mBEEF predicts that A15 V3Ga (Pm-3n) has a density of states within about 0.2 eV of the Fermi energy of 1.714 states/eV per atom.
r2SCAN meta-GGA gives trigonal Ti2TaAl3 (#164) a density of states within about 0.2 eV of the Fermi energy of 0.590 states/eV per atom, a direction-averaged Drude plasma frequency of 3.562 eV, a basal-plane Drude plasma energy ħω_p of 3.338 eV, a Drude plasma energy ħω_p along the c axis of 3.972 eV, a (ρλ)_avg over directions of 15.89 10⁻¹⁶ Ω m² and a ρλ figure of merit for basal-plane transport of 17.13 10⁻¹⁶ Ω m².
GAM predicts that tetragonal ZrNbZn6 (#123) has a density of states within about 0.2 eV of the Fermi energy of 0.542 states/eV per atom.
r2SCAN meta-GGA predicts that YZrTi2P2 (I4mm) has a density of states within about 0.2 eV of the Fermi energy of 0.716 states/eV per atom, a G_VRH of 79.88 GPa, a modulus of elasticity (Hill average) of 198.3 GPa, an elastic stiffness constant C11 of 202.4 GPa, an elastic stiffness constant C12 of 108.9 GPa and an elastic stiffness constant C13 of 73.95 GPa.